Computed values

Crystal & Symmetry & Case & Method & Remark & ¹⁷O principal hyperfine coupling constant (smallest in magnitude) [MHz] & Principal component of A(¹⁷O) with the second-largest magnitude [MHz] & Oxygen-17 hyperfine interaction tensor eigenvalue farthest from zero [MHz] & Core-polarization contribution to the ¹⁷O isotropic hyperfine coupling constant [MHz] \\
\hline
monoclinic hafnium dioxide & P2$_{1}$/c & Nb–Mg defect pair (Nb$_\text{Hf}$–Mg$_\text{Hf}$), charge 0, spin 1/2, about C1 symmetry, nucleus: O with 3 Hf at 2.05 to 2.19 Å, 2.63 Å from the atom with the most spin & HSE06 & this charge is never the stable one & -3.85 & -4.29 & -37.1 & 9.16 \\